Computed values

With MPB, on r2SCAN with the gap of HSE06, we obtain for Lu3YO6 (space group Ia-3) a shortest wavelength with anomalous dispersion in a waveguide of 561 nm.